Simulation summary

At the GFN1-xTB (tight binding) level, CaF2-type nickel disilicide (+3.6% (111) biaxial strain, out-of-plane dimension fixed) (remark: without LO-TO splitting) shows a highest optical phonon frequency at Γ of 158 1/cm. At the r2SCAN level, Pb3MgGeTe5 (R3m) (in the unit cell of Pb3MgSnTe5) shows a mean nearest-neighbour distance of 3.116 Å and a mean distance between the germanium site and the 6 closest atoms of 3.079 Å.